First-principles data

amorphous Si3N4 surface with 4.3 NH2 nm⁻² and 4.3 NH nm⁻², tricarbonyl(cycloheptatriene)molybdenum adsorbed on a full inhibitor layer of acetic acid (bound by AcOH + NH2* → C2H3O2* + NH3; 4.3 per nm²), simulation cell cross-section 1.16 nm² / transition-state theory on r2SCAN+rVV10 (remark: not checked against measurements; one patch of a glass that a learned potential made; the slab has a lower form; with estimated vibrations) / Arrhenius activation energy of molecular desorption at 250 °C: 0.76 eV / log10 of the desorption prefactor of the molecularly adsorbed species in s⁻¹ at 250 °C: 17.9 / lg(k_des/s⁻¹), molecular desorption, T = 150 °C: 8.8 / lg(k_des/s⁻¹), molecular desorption, T = 250 °C: 10.6 / lg(k_des/s⁻¹), molecular desorption, T = 350 °C: 11.8
a-SiO2 slab with 4.1 surface OH per nm², pentakis(dimethylamido)tantalum adsorbed, simulation cell cross-section 1.45 nm² / transition-state theory on HSE06-D3(BJ)//r2SCAN+rVV10 (remark: not checked against measurements; one patch of a glass that a learned potential made; the slab has a lower form) / Arrhenius activation energy of molecular desorption at 250 °C: 1.21 eV / lg(k_des/s⁻¹), molecular desorption, T = 150 °C: 5.3 / lg(k_des/s⁻¹), molecular desorption, T = 250 °C: 8.1 / lg(k_des/s⁻¹), molecular desorption, T = 350 °C: 10.0 / lg(k_des/s⁻¹), molecular desorption, T = 450 °C: 11.3
clean Ru(0001), (ethylcyclopentadienyl)(pyrrolyl)ruthenium adsorbed on a full inhibitor layer of acetic acid (bound by AcOH → C2H3O2* + ½ H2; 7.6 per nm²), less one molecule per cell,, simulation cell cross-section 1.57 nm² / transition-state theory on optB88-vdW//r2SCAN+rVV10 (remark: not checked against measurements; with estimated vibrations) / Arrhenius activation energy of molecular desorption at 250 °C: 0.67 eV / lg(k_des/s⁻¹), molecular desorption, T = 150 °C: 10.0 / lg(k_des/s⁻¹), molecular desorption, T = 250 °C: 11.5 / lg(k_des/s⁻¹), molecular desorption, T = 350 °C: 12.5
clean W(110), Mo(CO)6 adsorbed on a full inhibitor layer of pyrrole (bound by pyrrole → C4H4N* + ½ H2; 4.7 per nm²), less one molecule per cell,, simulation cell cross-section 1.48 nm² / transition-state theory on r2SCAN+rVV10 (remark: not checked against measurements; with estimated vibrations) / Arrhenius activation energy of molecular desorption at 250 °C: 0.96 eV / log10 of the desorption prefactor of the molecularly adsorbed species in s⁻¹ at 250 °C: 19.5 / lg(k_des/s⁻¹), molecular desorption, T = 150 °C: 8.1 / lg(k_des/s⁻¹), molecular desorption, T = 250 °C: 10.3 / lg(k_des/s⁻¹), molecular desorption, T = 350 °C: 11.7
a-Al2O3 slab with 7.2 surface OH per nm², MoO2Cl2 adsorbed on a full inhibitor layer of butylamine (bound by BuNH2 + OH* → C4H10N* + H2O; 3.6 per nm²), simulation cell cross-section 1.11 nm² / transition-state theory on ωB97M-V//r2SCAN+rVV10 (remark: not checked against measurements; one patch of a glass that a learned potential made; the slab has a lower form; with estimated vibrations) / Arrhenius activation energy of molecular desorption at 400 °C: 1.02 eV / lg(k_des/s⁻¹), molecular desorption, T = 250 °C: 7.9 / lg(k_des/s⁻¹), molecular desorption, T = 400 °C: 10.1 / lg(k_des/s⁻¹), molecular desorption, T = 550 °C: 11.5
clean TiN(100) surface, MoCl5 adsorbed on a full inhibitor layer of hexanethiol (bound by HexSH → C6H13S* + ½ H2; 5.6 per nm²), simulation cell cross-section 1.78 nm² / transition-state theory on r2SCAN+rVV10 (remark: not checked against measurements; the adsorbed precursor is ionized, so this holds only at about one per cell; with estimated vibrations) / Arrhenius activation energy of molecular desorption at 400 °C: 0.70 eV / log10 of the desorption prefactor of the molecularly adsorbed species in s⁻¹ at 400 °C: 16.8 / lg(k_des/s⁻¹), molecular desorption, T = 250 °C: 10.1 / lg(k_des/s⁻¹), molecular desorption, T = 400 °C: 11.6 / lg(k_des/s⁻¹), molecular desorption, T = 550 °C: 12.6